With optB86b-vdW on r2SCAN geometries, we obtain for Mn impurity in TaSi2 in No. 180 (rich limits set by the pure elements or spontaneous vacancies, ignoring other compounds) (remark: not checked against measurements) a Ta-rich equilibrium activation enthalpy of interstitial diffusion, with its most stable site as the zero of energy of 3.67 eV and a Si-rich equilibrium activation enthalpy of interstitial diffusion, with its most stable site as the zero of energy of 4.19 eV.
With r²SCAN, we obtain for Sn impurity in NiSi in No. 62 (rich limits set by the pure elements or spontaneous vacancies, ignoring other compounds) (remark: not checked against measurements) a Ni-rich equilibrium activation enthalpy of interstitial diffusion, with its most stable site as the zero of energy of 5.73 eV and a Si-rich equilibrium activation enthalpy of interstitial diffusion, with its most stable site as the zero of energy of 4.78 eV.
With r²SCAN, we obtain for dissolved Ni in TiB2 in P6/mmm (rich limits set by the pure elements or spontaneous vacancies, ignoring other compounds) (remark: not checked against measurements; may not be converged with the cell's size; this route is in doubt) a Ti-rich equilibrium activation enthalpy of interstitial diffusion, with its most stable site as the zero of energy of 6.11 eV and a B-rich equilibrium activation enthalpy of interstitial diffusion, with its most stable site as the zero of energy of 6.01 eV.
With RPBE on r2SCAN geometries, we obtain for dissolved Mo in HfN in Fm-3m (rich limits set by the pure elements or spontaneous vacancies, ignoring other compounds) (remark: not checked against measurements) a Hf-rich equilibrium activation enthalpy of interstitial diffusion, with its most stable site as the zero of energy of 9.16 eV and a N-rich equilibrium activation enthalpy of interstitial diffusion, with its most stable site as the zero of energy of 9.93 eV.